DFT results

Q: What does r²SCAN give for tetragonal Al10 Fe21 Ta9 (P4/nmm, #129) (remark: the magnetic order is undecided)?
A: The total magnetic moment per atom is 0.20 Bohr magnetons per atom.

Task: estimate the r2SCAN+rVV10 result for monoclinic ordered InSe0.25S0.75 (Pm, #6).
Answer: total magnetic moment per atom 0.00 Bohr magnetons per atom

Q: What does r2SCAN+rVV10 give for trigonal Ag3 O5 Rb12 (P321, #150)?
A: The total magnetic moment per atom is 0.00 Bohr magnetons per atom.

Task: estimate the r2SCAN+rVV10 result for hexagonal ordered GaSe0.5S0.5 (P6_3mc, #186).
Answer: total magnetic moment per atom 0.00 Bohr magnetons per atom